DFT results

* Re(0001)/Si-terminated La2SiO5(010): r2SCAN+rVV10 interlayer distance at the interface 2.10 Å
* film of Pt(111) on SrBi2O4(100): r2SCAN+rVV10 with HSE06 band edges (remark: this method failed a lab check: a barrier's change between two metals on one substrate) φ_Bn 1.67 eV, φ_Bp 1.86 eV
* α-FeSi2/Ge(110): DFT-r2SCAN interface energy E_int 1.39 J/m^2
* I4/mmm In(101) on P4/mmm MnGa(001): r2SCAN+rVV10 W_sep 2.38 J/m^2, minimum interfacial distance 2.75 Å
* XeF3(010)/NbRuSb(100) heterojunction: r2SCAN+rVV10 with HSE06 band edges ΔE_v (XeF3 relative to NbRuSb) -2.24 eV, ΔE_c (XeF3 relative to NbRuSb) 0.993 eV
* Fm-3m Xe(111) on C2221 Y3TaO7(110): r2SCAN+rVV10 W_sep 0.232 J/m^2, minimum interfacial distance 3.39 Å, interfacial dipole -0.417 eV
* P42/mnm IrO2(110) on I4/mmm Sr2TiO4(001): r2SCAN+rVV10 (remark: this method failed a lab check: work of separation) W_sep 1.58 J/m^2
* P63/mmc NiAs(10-10) on Aem2 Bi2TeO5(100): r2SCAN+rVV10 with HSE06 band edges (remark: this method failed a lab check: a barrier's change between two metals on one substrate) φ_Bn 0.880 eV, φ_Bp 2.21 eV